Ag₈Cd₄FeS₄Se₁₂Sn₃ in No. 8 was studied in r²SCANh, where its net spin moment equals 0.1 Bohr magnetons per atom.

Within r²SCAN+rVV10, O₂₃Rb₆Si₁₀ in No. 38 is found to have a modulus of rigidity of 32 GPa and a tensile modulus of 77 GPa.

Ca₄Se₃ in No. 221 was studied in optB86b-vdW, where its theoretical energy band gap equals 0.0 eV.

A neutral O vacancy in CdGeO3 ilmenite in R-3 was studied in HSE06, where its total magnetic moment change ΔM upon vacancy formation equals 0.00 Bohr magnetons.

The (110) surface of SrCu4Si in Cmmm (slab: large) was studied in RPBE, where its adsorption energy of atomic sulfur at the GGA-RPBE level equals -2.39 eV.

Within r2SCAN, the (320) surface of Al2SiTe in Pna21 is found to have an E_surf of 0.7 J m⁻².

a (213̄0)-oriented Ge₃LaMo surface in No. 194 was studied in r2SCAN, where its E_surf equals 1.2 J m⁻².

Within HSE06, AgCuS₃SiTeZn in No. 1 is found to have a theoretical E_g (direct) of 2.32 eV and a theoretical band gap with SOC of 2.28 eV.

Within r2SCAN, BaVTeO6 in P-31c is found to have a net spin moment of 0.0 Bohr magnetons per atom.

AgCF₃O₃Se in No. 148 was studied in HSE06, where its theoretical energy band gap equals 3.4 eV.

Within r2SCAN, Hf2GeC in P63/mmc is found to have a ΔE_f of -0.9 eV atom⁻¹.

Within r2SCAN, the (100) surface of ScRh4In3 in I4/mmm is found to have an E_surf of 1.4 J m⁻².

Within r2SCAN, BaGaSi in No. 187 is found to have a modulus of rigidity of 44 GPa and a tensile modulus of 103 GPa.

Within r2SCAN, GaInO₅Sn in No. 62 is found to have a ΔE_f of -1.8 eV atom⁻¹.

Within r2SCAN, Si₄Y₅ in No. 64 (remark: the magnetic order is undecided) is found to have a maximum local magnetic moment of 0.09 Bohr magnetons, a saturation magnetic polarisation J_s of 0.03 T and an absolute DOS spin polarization at E_F of 45 %.

Within r2SCAN, a Pᵢ center in IrO₁₂Sc₆ in No. 148 (remark: may include the filling of a band) is found to have a P–host binding energy for a single guest atom of 4.06 eV.

A neutral V_O center in Al₁₇N₃O₂₁ in No. 1 was studied in r2SCAN, where its total magnetic moment change ΔM upon vacancy formation equals 0.00 Bohr magnetons.

Within r2SCAN, hexagonal GaO₃Y in No. 185 is found to have a density ρ of 5.58 g/cm3, a decomposition energy ΔE_d (compound minus competing phases) of 38 meV atom⁻¹ and a cohesive energy per atom of 6.09 eV atom⁻¹.

Within r2SCAN, GaNOZn in No. 29 is found to have a ΔE_f of -1.1 eV atom⁻¹.

Measurements on Mg2O4Si (Pnma) find a density of 3.2 g/cm³ (theoretical density). olivine Mg₂O₄Si was studied in r²SCAN+U, where its density ρ equals 3.23 g/cm3 and its decomposition energy ΔE_d (compound minus competing phases) equals -28 meV atom⁻¹.

Ga₆SnTe₁₀ in No. 5 was studied in HSE06, where its theoretical energy band gap equals 1.2 eV.

Within HSE06, HfN₄Zr₂ in No. 62 is found to have a theoretical E_g (direct) of 0.66 eV, a density ρ of 8.51 g/cm3 and a decomposition energy ΔE_d (compound minus competing phases) of 78 meV atom⁻¹.

Ag₁₆Al₈In₈OSe₃₁ in No. 1 was studied in HSEsol, where its net spin moment equals 0.0 Bohr magnetons per atom.

Cs16Ag7Nd8SnBr48 in Fm-3m was studied in HSEsol (remark: 4f moments left out; the magnetic order is undecided), where its maximum local magnetic moment equals 0.18 Bohr magnetons and its saturation magnetic polarisation J_s equals 0.00 T.